Simulation summary

We ran HSE06 on the point defect Mn_Fe in iron copper sulfide (FeCu4S4) [#121] (sublattice concentration 1/4) (remark: doubtful: it includes the strain energy of another functional's geometry) and found that its substitution energy is 0.0 eV.